First-principles data

the aqueous cleavage of the Ta-O bond of TaO(OH)2-OTaO(OH)2 (a cluster model of Ta2O5) by OH⁻, 4 further explicit waters, etchant at 1 mol/L, hydrolysis; ωB97M-V/C-PCM//B3LYP-D4 (remark: this method missed its lab check; the metal has fewer neighbors than in many solids, so may react far more easily than its film; the metal may hold too few waters; ωB97M-V's barriers on metals are below measured ones; forms with a further bridge, which can be much lower, were left out); Gibbs free energy of activation ΔG‡ at 25 °C for the greatest climb from the reactants or any previously reached minimum: 69.7 kJ mol⁻¹; log₁₀(k_TST/s⁻¹) per bond (25 °C, [etchant] = 1 M): 0.6
the aqueous cleavage of the Si-O bond of Si(OSiH3)(OH)2-OSiH3 (a cluster model of SiO2) by H3PO4 with H3O⁺, 3 further explicit waters, etchant at 1 mol/L, its parts already together, associative path; ωB97M-V/C-PCM//B3LYP-D4 (remark: this method missed its lab check); Gibbs free energy of activation ΔG‡ at 25 °C for the greatest climb from the reactants or any previously reached minimum: 80.5 kJ mol⁻¹; log10 of the reaction rate per bond in 1/s from the Eyring equation at 25 °C with the preassociated etchant complex at 1 M: -1.3